Simulation summary

crystal, space group, system, functional, remark, result
Ca3SbBO3, P63/mmc, Si on B's site, r2SCAN with HSE06 band edges, -, emission FWHM at 300 K for hole capture in charge state -1 0.52 eV
orthorhombic yttrium trifluoride, Pnma, "Snᵢ migration, charge state 0", r2SCAN, -, migration energy along [0 1 0] 0.76 eV; upper-bound migration barrier for 3D percolation 1.45 eV
orthorhombic AgBiSCl₂, Cmcm, Sm(Bi) defect, DD-RSH-CAM, 4f levels left out, trap level Et − Ev (+2/+1) 0.07 eV; trap depth Ec − Et (+2/+1) 2.45 eV; trap level Et − Ev (+1/0) 0.47 eV; trap depth Ec − Et (+1/0) 2.05 eV; trap level Et − Ev (0/-2) 2.49 eV; trap depth Ec − Et (0/-2) 0.03 eV
wurtzite GaN, P63mc, In on Ga's site next to a vacancy of Ga, HSE06, In_Ga–v_Ga(+1) can rearrange into a lower defect; In_Ga–v_Ga can rearrange into a lower defect, binding energy of the complex for In(Ga)× + Va(Ga)• -> (In(Ga)-Va(Ga))• (energy cost of separating the pair) -0.03 eV
C15H13ClN2O2S, P-1, self-trapped hole, r2SCAN+rVV10, -, energy gain upon self-trapping 0.10 eV; height of the level above the top of the valence band 0.33 eV; lattice distortion energy 0.23 eV
triclinic KAlH₄P₄O₁₄, P1̄, "(1̄22) surface, H (out of HPO) termination above HO₂ (out of HPO₆), HPO, PO₄ (out of HPO₆), KAl, HPO₆, PO (out of HPO) and HPO", r2SCAN+rVV10, -, change in distance of the outermost H atoms from the slab midplane on relaxation -0.05 angstrom
rhombohedral BaSr₂V₂O₈, R3̄m, "(101̄1) surface, a half layer of Ba termination above Sr, from the bulk band edges", r2SCAN, -, VBM depth below vacuum 5.0 eV
NaCl-type holmium monoselenide, -, -, r2SCAN, 4f levels left out, calculated Eg 0.0 eV
Rb5LiO2Te, P4/mmm, O vacancy, r2SCAN+rVV10 with HSE06 band edges, further charges may be stable, number of unpaired electrons (q = +2) 0.00; number of unpaired electrons (q = +1) 1; number of unpaired electrons (q = 0) 0.00
triclinic C₂₀H₁₀BF₂N₃S₄, P1̄, "Va(H) defect, Wyckoff site 2i, x = 0.34, y = 0.01, z = 0.49", r2SCAN+rVV10 with HSE06 band edges, -, trap level Et − Ev (0/-1) 1.67 eV; trap depth Ec − Et (0/-1) 0.72 eV
rhombohedral TlEuS₂, R3̄m, Mn at infinite dilution, r2SCAN+rVV10, it replaces Eu, enthalpy of solution at saturation 0.18 eV; change in volume on solute incorporation -20.2 Å³ per solute atom; impurity moment μ_imp 3.2 Bohr magnetons
orthorhombic BaCrF₅, P2₁2₁2₁, -, r2SCAN+U, -, calculated Eg 4.1 eV
triclinic Hf₂ON₂, P1, "Nb(Hf) defect, at (0.0, 0.51, 0.5), Wyckoff 1a", HSE06, further charges may be stable, trap level Et − Ev (+1/0) 2.69 eV; trap depth Ec − Et (+1/0) 0.47 eV; trap level Et − Ev (0/-2) 3.09 eV; trap depth Ec − Et (0/-2) 0.08 eV
wurtzite aluminum nitride, P6₃mc, Va(N)–Si(Al) complex, HSE06, -, net spin magnetic moment ms at defect charge +2 0 Bohr magnetons; net spin magnetic moment ms at defect charge +1 1 Bohr magnetons; net spin magnetic moment ms at defect charge 0 0 Bohr magnetons; net spin magnetic moment ms at defect charge -1 1 Bohr magnetons; net spin magnetic moment ms at defect charge -3 1 Bohr magnetons
SrNi2Ge, P63/mmc, "(10-10) surface, ending in half a plane of Ge over SrNi2", r2SCAN, -, mean in-plane tensile surface stress 0.1 N/m
periclase (magnesia), -, Sc(Mg)–N(O) complex, r2SCAN, -, trap level Et − Ev (+2/+1) -0.21 eV; trap level Et − Ev (+1/0) 0.81 eV